Computed values

When Tl₃Fe₂Cl₉ (P3̄m1) is calculated with r²SCAN + SOC, the m_orb(Fe) for M ∥ c is 0.033 μB and the orbital magnetic moment of iron with spins along the a axis is 0.031 μB.
We ran r²SCAN + SOC on CaMnO₃ (R3̄) and found that its m_orb(Mn) for M ∥ c is -0.014 μB and its orbital magnetic moment of manganese with spins along the a axis is -0.015 μB.
We ran r²SCAN + SOC on Y₂FeCo₂ (Immm) and found that its m_orb(Y) for M ∥ c is -0.007 μB, its m_orb(Fe) for M ∥ c is 0.051 μB, its Y orbital moment for magnetization along the b axis is -0.004 μB and its Fe orbital moment for magnetization along the b axis is 0.055 μB.
We ran r²SCAN + SOC on CsK₂MnCl₅ (I4/mcm) and found that its m_orb(Mn) for M ∥ c is 0.004 μB and its orbital magnetic moment of manganese with spins along the a axis is 0.005 μB.
We ran r²SCAN + SOC on HfMnAu₄ (P4/mmm) and found that its m_orb(Mn) for M ∥ c is 0.008 μB, its orbital magnetic moment of hafnium with spins along the a axis is -0.017 μB and its orbital magnetic moment of manganese with spins along the a axis is 0.006 μB.
We ran r²SCAN + SOC on Ni₅Pt₆In (P2/m) and found that its In orbital magnetic moment (spin quantization axis along [−0.97 0 1]) is -0.004 μB and its In orbital moment for magnetization along the b axis is -0.004 μB.
We ran r²SCAN + SOC on FeNiIr4Ga2 (P4/mmm) and found that its m_orb(Fe) for M ∥ c is 0.087 μB, its m_orb(Ni) for M ∥ c is -0.005 μB, its m_orb(Ir) for M ∥ c is 0.075 μB, its orbital magnetic moment of iron with spins along the a axis is 0.072 μB, its orbital magnetic moment of nickel with spins along the a axis is -0.003 μB and its orbital magnetic moment of iridium with spins along the a axis is 0.073 μB.
When YCo₃GeB (P6/mmm) is calculated with r²SCAN + SOC, the orbital magnetic moment of cobalt with spins along the a axis is 0.008 μB.
We ran r²SCAN + SOC on CaYCo₄P₄ (P4/mmm) and found that its m_orb(Y) for M ∥ c is 0.004 μB, its m_orb(Co) for M ∥ c is 0.029 μB, its orbital magnetic moment of yttrium with spins along the a axis is 0.007 μB and its orbital magnetic moment of cobalt with spins along the a axis is 0.016 μB.
We ran r²SCAN + SOC on K₃Gd(PO₄)₂ (P2₁/m) and found that its Gd orbital magnetic moment (spin quantization axis along [−0.42 0 1]) is 0.016 μB and its Gd orbital moment for magnetization along the b axis is 0.015 μB.
We ran r²SCAN + SOC on Mn2CrGa (P4/mmm) and found that its m_orb(Mn) for M ∥ c is 0.012 μB, its m_orb(Cr) for M ∥ c is -0.018 μB, its m_orb(Ga) for M ∥ c is -0.004 μB, its orbital magnetic moment of manganese with spins along the a axis is 0.010 μB, its orbital magnetic moment of chromium with spins along the a axis is -0.017 μB and its orbital magnetic moment of gallium with spins along the a axis is -0.001 μB.
We ran r²SCAN + SOC on Mg₂MnPd₅ (Pbam) and found that its orbital magnetic moment of manganese with spins along the a axis is 0.017 μB and its m_orb(Mn) for M ∥ c is 0.016 μB.
We ran r²SCAN + SOC on TaMnRuPt (Pmmm) and found that its m_orb(Ru) for M ∥ c is 0.003 μB and its m_orb(Pt) for M ∥ c is 0.021 μB.
We ran r²SCAN + SOC on NbCoAl₂ (P4/mmm) and found that its orbital magnetic moment of cobalt with spins along the a axis is 0.024 μB.
We ran r²SCAN + SOC on MnGaTeO₆ (C2/c) and found that its Mn orbital moment for magnetization along the b axis is -0.015 μB and its Mn orbital magnetic moment (spin quantization axis along [1 0 −0.73]) is -0.012 μB.
When Y₂Ti₂Co₁₅ (R3̄m) is calculated with r²SCAN + SOC, the m_orb(Y) for M ∥ c is -0.019 μB, the m_orb(Ti) for M ∥ c is -0.024 μB, the orbital magnetic moment of yttrium with spins along the a axis is -0.016 μB and the orbital magnetic moment of titanium with spins along the a axis is -0.024 μB.
We ran r²SCAN + SOC on MnPdPtZn (I-4m2) and found that its m_orb(Mn) for M ∥ c is 0.025 μB and its orbital magnetic moment of manganese with spins along the a axis is 0.024 μB.
We ran r²SCAN + SOC on eldfellite (NaFe(SO₄)₂) and found that its Fe orbital magnetic moment (spin quantization axis along [0.65 −0.20 1]) is 0.016 μB and its Fe orbital magnetic moment (spin quantization axis along [1 −0.88 −0.92]) is 0.015 μB.
When ScFe₄Sn₆ (I4̄2m) is calculated with r²SCAN + SOC, the m_orb(Fe) for M ∥ c is 0.062 μB, the orbital magnetic moment of scandium with spins along the a axis is 0.007 μB and the orbital magnetic moment of iron with spins along the a axis is 0.075 μB.
We ran r²SCAN + SOC on CoRhPd (Cmcm) and found that its Rh orbital moment for magnetization along the b axis is 0.071 μB, its m_orb(Co) for M ∥ c is 0.086 μB, its m_orb(Rh) for M ∥ c is 0.074 μB and its m_orb(Pd) for M ∥ c is 0.035 μB.
We ran r²SCAN + SOC on Mn₂Pd₅Pt (Pbam) and found that its Mn orbital moment for magnetization along the b axis is 0.013 μB, its Pt orbital moment for magnetization along the b axis is 0.051 μB, its orbital magnetic moment of manganese with spins along the a axis is 0.013 μB and its orbital magnetic moment of platinum with spins along the a axis is 0.055 μB.
When Pt₂CoGa (I4/mmm) is calculated with r²SCAN + SOC, the m_orb(Pt) for M ∥ c is 0.029 μB, the m_orb(Ga) for M ∥ c is -0.005 μB, the orbital magnetic moment of platinum with spins along the a axis is 0.020 μB, the orbital magnetic moment of cobalt with spins along the a axis is 0.058 μB and the orbital magnetic moment of gallium with spins along the a axis is -0.004 μB.
When Fe₄Co₈Al₃Si (R3̄m) is calculated with r²SCAN + SOC, the m_orb(Si) for M ∥ c is -0.002 μB and the orbital magnetic moment of silicon with spins along the a axis is -0.002 μB.
When AuCrS₂ (R3̄m) is calculated with r²SCAN + SOC, the m_orb(Cr) for M ∥ c is -0.002 μB.
When Fe₅ZnGa₂ (I4/mmm) is calculated with r²SCAN + SOC, the m_orb(Zn) for M ∥ c is -0.001 μB, the m_orb(Ga) for M ∥ c is 0.000 μB, the orbital magnetic moment of zinc with spins along the a axis is -0.002 μB and the orbital magnetic moment of gallium with spins along the a axis is -0.002 μB.
When MnNi₆Pt₅ (Cmmm) is calculated with r²SCAN + SOC, the Mn orbital moment for magnetization along the b axis is 0.026 μB and the m_orb(Mn) for M ∥ c is 0.039 μB.
When MnCo2Al3 (P4/mmm) is calculated with r²SCAN + SOC, the m_orb(Mn) for M ∥ c is 0.025 μB, the m_orb(Co) for M ∥ c is 0.019 μB, the orbital magnetic moment of manganese with spins along the a axis is 0.015 μB and the orbital magnetic moment of cobalt with spins along the a axis is 0.026 μB.
When Mn₁₄FeCo (P4/mmm) is calculated with r²SCAN + SOC, the m_orb(Fe) for M ∥ c is 0.029 μB and the Fe orbital magnetic moment (spin quantization axis along [110]) is 0.048 μB.
When Sr₂Co₂P₂N (C2/m) is calculated with r²SCAN + SOC, the Co orbital moment for magnetization along the b axis is 0.041 μB, the P orbital moment for magnetization along the b axis is 0.003 μB, the Co orbital magnetic moment (spin quantization axis along [1 0 2̄]) is 0.044 μB and the P orbital magnetic moment (spin quantization axis along [1 0 2̄]) is 0.002 μB.
We ran r²SCAN + SOC on CoNiCuAl (F-43m) and found that its Al orbital magnetic moment (spin quantization axis along [1 1̄ 1]) is -0.002 μB and its Al orbital magnetic moment (spin quantization axis along [110]) is 0.001 μB.
We ran r²SCAN + SOC on LiLa₂FeO₆ (R3̄) and found that its Fe orbital magnetic moment (spin quantization axis along [0.58 −0.35 1]) is 0.005 μB and its Fe orbital magnetic moment (spin quantization axis along [−0.79 1 0.21]) is 0.007 μB.
When SrTcCl6 (R-3) is calculated with r²SCAN + SOC, the Tc orbital magnetic moment (spin quantization axis along [−0.15 −0.25 1]) is -0.023 μB, the Cl orbital magnetic moment (spin quantization axis along [−0.15 −0.25 1]) is 0.004 μB, the Tc orbital magnetic moment (spin quantization axis along [−0.36 1 0.02]) is -0.022 μB and the Cl orbital magnetic moment (spin quantization axis along [−0.36 1 0.02]) is 0.004 μB.